Calculated properties

Crystal & Space group & Functional & Result \\
\hline
LiTi2Ru3Si3 (011) & Amm2 & learned potential, on a structure that it relaxed and DFT didn't & MLIP adsorption energy of N (MLIP-relaxed structure, no DFT relaxation) -1.71 eV \\
LaIr2P2 (100) & P4/nmm & learned potential, on a structure that it relaxed and DFT didn't & MLIP adsorption energy of N (MLIP-relaxed structure, no DFT relaxation) -0.40 eV; MLIP adsorption energy of O (MLIP-relaxed structure, no DFT relaxation) -0.84 eV; adsorption energy of N relative to that of O from a machine-learned potential, on a structure relaxed with that potential rather than DFT 0.43 eV \\
ThCr2Si2-type LaCo2Si2 (001) & I4/mmm & learned potential, on a structure that it relaxed and DFT didn't & MLIP adsorption energy of N (MLIP-relaxed structure, no DFT relaxation) -1.50 eV \\
CeIr2B2 (001) & I4/mmm & learned potential, on a structure that it relaxed and DFT didn't & MLIP adsorption energy of N (MLIP-relaxed structure, no DFT relaxation) -2.58 eV; MLIP adsorption energy of O (MLIP-relaxed structure, no DFT relaxation) -2.82 eV; adsorption energy of N relative to that of O from a machine-learned potential, on a structure relaxed with that potential rather than DFT 0.24 eV \\